Simulation summary

RPBE//rev-vdW-DF2 predicts that the reaction RuH* + H* → Ru* + H2* on Al-terminated RuAl(100) (remark: the saddle is only one stage's, and another may be higher; DFT didn't follow the whole path; the top lies below the separated reactants or products) has an activation barrier from the separately adsorbed reactants of 0.07 eV. r2SCAN predicts that an O atom (bonded to 4 Zn; 3.57 Å from the defect) at an O vacancy holding one H (charge -1; as H on metal; the missing O was bonded to 2 In and 2 Zn; nearest metals In at 1.7 Å, Zn at 1.9 Å, Zn at 2.0 Å, Zn at 2.6 Å and Zn at 3.3 Å) in amorphous multicomponent oxide with In, Ga and Zn cations in a mole ratio of 1:1:2 (remark: not checked against measurements; a learned potential made the glass; it may ionize in a larger cell; metals trap two of the electrons, and in HSE06 such forms are almost never as stable as charge +1; includes a lasting rearrangement of the glass; without the cell's charged background, about 0.2 eV higher per unit of positive charge; with the core hole its sign may differ) has an initial-state O 1s binding-energy shift (relative to its element's mean in the defect-free film) of 0.19 eV and an initial-state O 1s binding-energy shift (relative to the same atom without the defect) of 0.33 eV. LDA on PBEsol geometries predicts that random substitution of rhodium by chlorine in rhodium aluminide (Pm-3m, no. 221) (c = 6.1/100 per lattice site, or 12% relative to Rh sites only) (remark: many defects may have changed form on relaxing) has a density of states at the Fermi level of 0.26 states/(eV atom). r2SCAN predicts that Si at the bcc Mo Σ11 (332)[1-10] symmetric tilt boundary (on a Mo site at a distance of 0.7 Å from the grain boundary plane, 1 solute atom per 0.93 nm² of boundary) (remark: this method missed its lab check) has a segregation energy from a substitutional site in bulk Mo (negative if bound) of -0.68 eV. PBE0-D3(BJ)//ωB97X-D3(BJ) predicts that an intermediate of the gas-phase reaction HfCp2Cl2 + HOSiH2OSiH2OH → Hf(OSiH2OSiH2OH)CpCl2 + CpH (singlet, whose only reacting bonds are the old H-O and the new Hf-O and the new H-C; path: direct proton transfer from the second OH; second reactant: a molecular model of a pair of neighbouring silanols; surface modeled: silica) (remark: not checked against measurements) has an enthalpy at 298 K relative to the separated reactants of -61.2 kJ/mol. rev-vdW-DF2 gives titanium trialuminide(211) surface (I4/mmm, no. 139) (outer planes as cut: Al/Al/Ti/Al at depths of 0.0/0.4/0.8/1.3 Å, axes: 3.8 × 3.8 × 8.6 Å) (remark: not checked against measurements; the surface reconstructs far from this termination) a work function of 4.47 eV. PBEsol on HSE06 geometries gives Mn at the Si position in β-trisilicon tetranitride (charge 0, spin 3/2, about Cs symmetry, nucleus: Si with 4 N at 1.72 to 1.74 Å, 3.07 Å from the atom with the most spin) a net spin on the atom (in its Voronoi cell) of 0.013 electrons. ωB97M-V without VV10//ωB97X-D3(BJ) predicts that gaseous RuF(CO) (name: carbonylfluororuthenium) has a dipole moment of 2.76 D. ωB97M-V/SMD//B3LYP-D4 gives the wet-etch reaction in which aqueous HF2⁻ breaks the Si-Si bond of silicon modeled as a Si(SiH3)2F-SiH3 cluster (3 additional explicit water molecules, 1 M etchant, associative mechanism) (remark: this method missed its lab check) a Gibbs energy of the reactant complex relative to the separated reactants (25 °C) of 13.3 kJ/mol, a Gibbs energy of the intermediate relative to the separated reactants (adduct, 25 °C) of 13.1 kJ/mol, a Gibbs energy of the second transition state relative to the separated reactants (Si-F forms, Si-Si breaks and 2 H transfers, 25 °C) of 72.9 kJ/mol and a Gibbs energy of the product complex relative to the separated reactants (25 °C) of -107.8 kJ/mol. r2SCAN predicts that a Zn atom (neighbours O at 1.95, 2.00, 2.01 and 2.03 Å; nearest metal Zn at 2.71 Å; 4.12 Å from the defect) at an O vacancy (charge +1; the missing O was bonded to 1 In and 2 Ga; nearest metals Ga at 1.8 Å, In at 2.1 Å, Ga at 2.6 Å, Ga at 3.4 Å and Ga at 3.7 Å) in amorphous multicomponent oxide with In, Ga and Zn cations in a mole ratio of 2:3:1 (remark: not checked against measurements; a learned potential made the glass; the isotropic part lacks core polarization; this form is never the stable one in HSE06) has an isotropic ⁶⁷Zn hyperfine coupling of 13.1 MHz, a principal ⁶⁷Zn hyperfine value (smallest in size) of 12.8 MHz, a principal ⁶⁷Zn hyperfine value (middle in size) of 12.8 MHz and a principal ⁶⁷Zn hyperfine value (largest in size) of 13.7 MHz. r2SCAN gives an O atom (bonded to 3 In and 1 Ga; 3.26 Å from the defect) at interstitial H (charge +1; as a hydroxyl; nearest metals In at 2.7 Å, In at 2.7 Å, In at 2.8 Å, In at 2.8 Å and In at 2.9 Å) in amorphous multicomponent oxide with In, Ga and Zn cations in a mole ratio of 10:1:1 (remark: such values missed their lab check; a learned potential made the glass; the sign means little, as η is near 1) a quadrupole coupling C_Q of ¹⁷O of 2.15 MHz and a field-gradient asymmetry η of 0.96. r2SCAN+rVV10 predicts that the reaction Zr-O + H2 → Zr-H + H-O of one molecule with one Zr-O bond in ZrO2 glass (attack on Zr bonded to 7 O, cleaving one typical 2.12 Å bond to O that links 3 Zr, at 107° and 108° to that bond) (remark: barely checked against measurements; a learned potential made the glass; other bonds change too; probably about 0.2 eV too low, to judge by coupled cluster on molecules; the search is unsure in glasses with a metal; the attacked bond doesn't fully break) has a transition-state energy (relative to the free gas and the empty glass) of 2.30 eV and an activation barrier (from the molecule's lowest state beside the bond) of 1.07 eV. r2SCAN-D4//PBE0-D3(BJ) predicts that the gas-phase reaction Nb(OMe)5 + NH3 → Nb(NH2)(OMe)4 + MeOH (remark: not checked against measurements; the saddle lies below the separated products; the barrier from the reactants' complex may be much higher) has an activation enthalpy at 298 K (one step, from separated reactants) of 5.1 kJ/mol. r2SCAN+rVV10 gives the reaction Y-O + HF → Y-F + H-O of one molecule with one Y-O bond in Y2Si2O7 glass (reaction at one typical 2.19 Å bond, where the attacked Y has 7 O ligands and the departing O binds 1 Si and 2 Y at 97° and 123° to that bond) (remark: this method missed its lab check on reaction energies; a learned potential made the glass; other bonds change too; the search is unsure in glasses with a metal; the molecule falls apart with no barrier; the attacked bond doesn't fully break) a reaction energy (from the free gas and the empty glass, negative if favourable) of -0.61 eV. optB86b-vdW on r2SCAN geometries gives In diffusing interstitially in tungsten silicide (I4/mmm, no. 139) (remark: not checked against measurements; may not be converged with the cell's size; a lower, disordered structure isn't counted) a solution energy at the highest saddle (against bulk In) of 9.87 eV. transition-state theory on r2SCAN+rVV10 gives the reaction Mo(CO)6 → Mo(CO)5* + CO at a full inhibitor layer of bis(dimethylamino)dimethylsilane (bound by SiMe2(NMe2)2 + H* → SiC4H12N* + C2H7N; 2.1 per nm²), less one molecule per cell, on a-SiO2 with a surface OH coverage of 4.1 per nm² (in-plane cell area 1.45 nm², pressure of the gas 10 Pa) (remark: not checked against measurements; one patch of a glass that a learned potential made; the reference layer relaxed to a lower form; the slab has a lower form; with estimated vibrations) a Arrhenius activation energy of the reaction from the adsorbed state (250 °C) of 1.41 eV, a log10 of the prefactor of the reaction from the adsorbed state in s⁻¹ (250 °C) of 12.8, a log10 of the rate constant of the reaction from the adsorbed state in s⁻¹ (250 °C) of -0.8, a log10 of the reverse rate constant in s⁻¹ (250 °C) of 10.7, a Arrhenius activation energy of desorption of the gaseous product (250 °C) of 0.11 eV and a log10 of the prefactor of desorption of the gaseous product in s⁻¹ (250 °C) of 13.5. rev-vdW-DF2 predicts that formation of cyclo[CH(SiCl)CHCHCHCH]* and Cl* from cyclo[CH(SiCl2)CHCHCHCH]* on the NiSi(111) facet with Ni/Si termination (remark: this method missed its lab check) has an activation barrier from the adsorbed reactant of 0.24 eV. r2SCAN gives GaN (wurtzite), Gd content 8.33% of cation sites (σ = 0, single SQS configuration, Ga44Gd4N48) (remark: not checked against measurements) a static permittivity perpendicular to c (at fixed strain) of 10.29 and a static permittivity along c (at fixed strain) of 11.71. r2SCAN-D4//ωB97X-D3(BJ) predicts that gaseous Ta(OEt) (name: ethoxotantalum) (remark: the singlet is spin-contaminated, so the true gap is probably about twice this) has an electronic energy of the singlet relative to the triplet of 0.06 eV. transition-state theory on rev-vdW-DF2//r2SCAN+rVV10 gives the reaction Hf(NEtMe)4 → HfC12H32N4(H)* (in which the surface's O-H bond parts, with what it took from the surface in brackets; Hf(NEtMe)4 = tetrakis(ethylmethylamido)hafnium) at a full inhibitor layer of butylphosphonic acid (bound by BuPO3H2 + OH* → PC4H10O3* + H2O; 3.3 per nm²) on amorphous HfO2 with 6.7 OH per nm² (1.19 nm² cell, gas at 10 Pa) (remark: not checked against measurements; an unconfirmed saddle; one patch of a glass that a learned potential made; the product can fall back, so it assumes a further step that takes 1 s; with estimated vibrations) a log10 of the net rate per site in s⁻¹, ignoring competing reactions (150 °C) of -21.7, a log10 of the net rate per site in s⁻¹, ignoring competing reactions (250 °C) of -21.4 and a log10 of the net rate per site in s⁻¹, ignoring competing reactions (350 °C) of -21.3. r2SCAN+rVV10 predicts that single Na atom on freestanding pristine monolayer 1H-MoTe2 (at the top of the penetration barrier) has a distance from the sheet's mid-plane of 1.30 Å, a Bader charge of Na of 0.77 e, a Hirshfeld moment of Na of 0.01 μB, a net spin moment of 1 μB, a shortest Na-Te distance of 2.57 Å and a shortest Na-Mo distance of 2.85 Å. HSE06 (partly with r2SCAN force constants) + T-matrix and Boltzmann transport predicts that Pb at the Ga position in wurtzite gallium mononitride (q = +1, defect density 1×10²⁰ cm⁻³, without phonon-carrier scattering, orientational average) (remark: the same calculation in r2SCAN missed its lab check on dopants that give free carriers; the defect's scattering is probably a little low; from a small supercell, whose images affect the defect strongly) has a lattice thermal conductivity at 300 K (free paths limited by boundaries to 20 nm) of 16.8 W/(m K), a lattice thermal conductivity at 300 K (free paths limited by boundaries to 100 nm) of 35.7 W/(m K) and a lattice thermal conductivity at 300 K (free paths limited by boundaries to 1000 nm) of 60.0 W/(m K). r2SCAN predicts that an O atom (bonded to 2 In, 1 Ga and 1 Zn; 3.01 Å from the defect) at interstitial H (charge -1; as a hydroxyl; nearest metals In at 2.6 Å, In at 2.7 Å, In at 2.7 Å, Zn at 2.8 Å and Ga at 2.9 Å) in amorphous multicomponent oxide with In, Ga and Zn cations in a mole ratio of 5:1:6 (remark: not checked against measurements; a learned potential made the glass; metals trap two of the electrons, and in HSE06 such forms are almost never as stable as charge +1; includes a lasting rearrangement of the glass; without the cell's charged background, about 0.2 eV higher per unit of positive charge; with the core hole its sign may differ) has an initial-state O 1s binding-energy shift (relative to its element's mean in the defect-free film) of 0.20 eV and an initial-state O 1s binding-energy shift (relative to the same atom without the defect) of 0.07 eV. ωB97M-V//ωB97X-D3(BJ) predicts that gaseous TeOF3 (name: trifluorooxotellurium) has an adiabatic electron affinity of 4.66 eV.